compound & space group & system & theory & specific surface energy [J m-2] \\
\hline
triclinic Nb$_{48}$GaSi$_{15}$(010) slab & P1 & - & r²SCAN & 2.5 \\
hexagonal titanium digermanide (TiGe$_{2}$) & P6$_{2}$22 & (22$\bar{4}$3)-oriented surface & r²SCAN & 1.4 \\